Formula, Symmetry, Theory, Result
YRhIrGa₂, I4̄m2, r²SCAN, Ga 4s electron count per atom (filled states) 1.1; centroid of the occupied Ga 4s PDOS (EF = 0) -7.24 eV; Ga 4p electron count per atom (filled states) 2.3; centroid of the occupied Ga 4p PDOS (EF = 0) -3.18 eV
La₃YMn₄Si₄, P4mm, r²SCAN, rigidity modulus 46.1 GPa; elastic modulus 112 GPa; transverse contraction ratio 0.22; ρ_calc 5.39 g cm⁻³; bulk modulus (K) 63.8 GPa; universal elastic anisotropy (AU) 0.55
K₃Bi₂TiTe₆, C2/m, r2SCAN+rVV10, Curie temperature 8.2 K; magnetic transition temperature (MFA) 20 K; Curie–Weiss θ 20 K; magnon bandwidth 20 meV
CaSc₄Pt₅, P4/mmm, r²SCAN, bulk modulus 124 GPa
BaCuO2, Cmcm, HSE, theoretical Eg 3.0 eV
NaCoNbS₃, P2₁/m, r²SCAN, ΔHf -1.1 eV/atom
Sr₃Ir₄Si₄, I4̄3m, r²SCAN, "ε″ (interband, 3 eV) 7.3; ε″ (interband, 5 eV) 9.3"
La4Cu2In5, P2/m, r²SCAN, plasma frequency ωp 3.23 eV; Fermi velocity vF (rms) 3.66 ×10⁵ m/s; resistivity–mean free path product (ρλ) 18.8 ×10⁻¹⁶ Ω m²; lowest Drude plasma frequency 2.40 eV; highest plasma frequency ωp in any direction 4.16 eV; ρλ along the most favorable axis 12.0 ×10⁻¹⁶ Ω m²
Sc8Cu2In, C2/m, r²SCAN, nearest-neighbour Sc–Cu distance 2.58 angstrom; nearest-neighbour Sc–In distance 3.01 angstrom
TaRhIrZn, I4̄m2, r²SCAN, volume per atom 15 Å^3/atom
C₁₅H₁₀ClFO₂S, P1̄, r2SCAN+rVV10 shifted to the HSE06 gap, n∞ 1.90; electronic part of the relative permittivity (εel) 3.61; optical constant n at 589 nm 2.00; long-wavelength refractive-index anisotropy 0.596; birefringence Δn at 589 nm 0.765; Vd 10
PdS2, C2/m, r2SCAN+rVV10, stiffness matrix element C44 57.4 GPa; stiffness matrix element C55 16.8 GPa; stiffness matrix element C66 2.8 GPa; stiffness matrix element C15 1.0 GPa; stiffness matrix element C25 -5.1 GPa; stiffness matrix element C35 -3.2 GPa
MnPd6Bi, P4/mmm, r²SCAN, slope of ln(magnetic moment) vs. ln(volume) 0.17; bulk modulus (K) 151 GPa
RbLiF₃, P2₁/c, r2SCAN shifted to the HSE06 gap, "n (λ = 589 nm, E at 50° to c) 1.40; n (E ∥ b, λ = 589 nm) 2.22; refractive index at 589 nm for light polarized at 20° to a 2.96"
Pb₂YSbO₆, Fm3̄m, r2SCAN shifted to the HSE06 gap, "n∞ 2.28; electronic part of the relative permittivity (εel) 5.22; optical constant n at 589 nm 2.37; Vd 19; E_onset (direct absorption, α = 1/μm) 3.67 eV; theoretical absorption onset relative to the band gap 0.06 eV"
Zr₅GaSn₃, P6₃/mcm, r²SCAN, plasma frequency ωp 2.61 eV; Fermi velocity vF (rms) 2.97 ×10⁵ m/s; resistivity–mean free path product (ρλ) 23.8 ×10⁻¹⁶ Ω m²; lowest Drude plasma frequency 1.99 eV; highest plasma frequency ωp in any direction 3.54 eV; ρλ along the most favorable axis 14.6 ×10⁻¹⁶ Ω m²